Calculated properties

Within PBEsol, a superlattice of alternating (111) layers of perovskite SrTiO3 and CaZrO3 (2 and 2 cation planes in turn, stress-free, space group R3, pseudocubic axes a ≤ b ≤ c, single domain at 0 K and fixed strain) (remark: the same calculation in r2SCAN+rVV10 missed its lab check; the cell is polar, so this may be a frozen ferroelectric's response; omits the quantum motion that keeps real SrTiO3 non-polar) is found to have a permittivity between fields of ±1 MV/cm (normal to the layers) of 37.7, a polarization induced by 1 MV/cm (normal to the layers, in the stiffer sense) of 3.11 μC/cm², an energy density stored at 1 MV/cm (normal to the layers, in the stiffer sense) of 1.54 J/cm³, a polarization induced by 1 MV/cm (normal to the layers, in the softer sense) of 3.39 μC/cm² and an energy density stored at 1 MV/cm (normal to the layers, in the softer sense) of 1.72 J/cm³. the perovskite phase of LaScO3 (orthorhombic Pnma, pseudocubic axes a ≤ b ≤ c, single domain at 0 K, cell clamped at its zero-stress geometry) was studied in LDA (remark: not checked against measurements), where its permittivity between fields of ±1 MV/cm (along a) equals 30.4, its polarization induced by 1 MV/cm (along a) equals 2.60 μC/cm² and its energy density stored at 1 MV/cm (along a) equals 1.30 J/cm³. Sr-doped rock-salt MgO (2 Sr replacing Mg in 16 formula units) (one quasi-random cell, stress-free, space group Fmmm, pseudocubic axes a ≤ b ≤ c, single domain at 0 K and fixed strain) was studied in r2SCAN+rVV10 with PBEsol's Born charges and ε∞ (remark: not checked against measurements; r2SCAN+rVV10 misses the rise in permittivity seen in real (Be,Mg)O films), where its permittivity between fields of ±1 MV/cm (along c) equals 19.8, its polarization induced by 1 MV/cm (along c) equals 1.67 μC/cm² and its energy density stored at 1 MV/cm (along c) equals 0.83 J/cm³. MgO in the B1 (NaCl) phase ((001) film clamped to the lattice of TiN, space group I4/mmm, pseudocubic axes a ≤ b, single domain at 0 K and fixed strain) was studied in r2SCAN+rVV10 with PBEsol's Born charges and ε∞ (remark: not checked against measurements; functionals give different space groups; r2SCAN+rVV10 misses the rise in permittivity seen in real (Be,Mg)O films), where its permittivity between fields of ±1 MV/cm (normal to the film) equals 8.72, its polarization induced by 1 MV/cm (normal to the film) equals 0.68 μC/cm² and its energy density stored at 1 MV/cm (normal to the film) equals 0.34 J/cm³. a (111) superlattice of perovskite SrTiO3 and SrZrO3 (3 and 1 cation planes in turn, stress-free, space group P-1, pseudocubic axes a ≤ b ≤ c, single domain at 0 K and fixed strain) was studied in PBEsol (remark: the same calculation in r2SCAN+rVV10 missed its lab check; omits the quantum motion that keeps real SrTiO3 non-polar), where its permittivity between fields of ±1 MV/cm (normal to the layers) equals 152, its polarization induced by 1 MV/cm (normal to the layers) equals 13.39 μC/cm² and its energy density stored at 1 MV/cm (normal to the layers) equals 6.15 J/cm³. a rutile TiO2 supercell (8 formula units) containing 1 oxygen vacancy and 2 Al substituting for Ti (clamped single-domain crystal at 0 K, lowest-energy atomic arrangement found, optimized at zero stress, space group Cm, referred to ideal rutile axes a ≤ b) was studied in PBEsol (remark: the same calculation in r2SCAN+rVV10 missed its lab check; a lower form of the rutile cell exists; undoped rutile TiO2 comes out much too soft), where its permittivity between fields of ±1 MV/cm (along c) equals 75.8, its polarization induced by 1 MV/cm (along c, in the stiffer sense) equals 6.19 μC/cm², its energy density stored at 1 MV/cm (along c, in the stiffer sense) equals 2.96 J/cm³, its polarization induced by 1 MV/cm (along c, in the softer sense) equals 7.06 μC/cm² and its energy density stored at 1 MV/cm (along c, in the softer sense) equals 3.53 J/cm³. the anatase polymorph of TiO2 with substitution of 2 Ti by Sb and 2 O by N in every 8 formula units (lowest arrangement found, stress-free, space group Pmm2, the ideal anatase cell's axes a ≤ b, single domain at 0 K and fixed strain) was studied in r2SCAN+rVV10 with PBEsol's Born charges and ε∞ (remark: this method missed its lab check; functionals disagree on whether it's polar; the cell is polar, so this may be a frozen ferroelectric's response), where its permittivity between fields of ±1 MV/cm (along b) equals 72.7, its polarization induced by 1 MV/cm (along b) equals 6.34 μC/cm² and its energy density stored at 1 MV/cm (along b) equals 2.45 J/cm³. Within PBEsol, Be-doped rock-salt MgO (4 Be replacing Mg in 16 formula units) (lowest arrangement found, stress-free, space group Pmn21, pseudocubic axes a ≤ b ≤ c, single domain at 0 K and fixed strain) (remark: not checked against measurements; r2SCAN+rVV10 misses the rise in permittivity seen in real (Be,Mg)O films) is found to have a permittivity between fields of ±1 MV/cm (along c) of 9.08, a polarization induced by 1 MV/cm (along c) of 0.72 μC/cm² and an energy density stored at 1 MV/cm (along c) of 0.36 J/cm³. a periodic (110) heterostructure of rutile-structured TiO2 and ZrO2 (1 and 1 cation planes in turn, stress-free, space group Pc, the ideal rutile cell's axes a ≤ b, single domain at 0 K and fixed strain) was studied in r2SCAN+rVV10 with PBEsol's Born charges and ε∞ (remark: this method missed its lab check; the cell is polar, so this may be a frozen ferroelectric's response; undoped rutile TiO2 comes out much too soft), where its permittivity between fields of ±1 MV/cm (normal to the layers) equals 51.7, its polarization induced by 1 MV/cm (normal to the layers) equals 4.49 μC/cm² and its energy density stored at 1 MV/cm (normal to the layers) equals 2.23 J/cm³.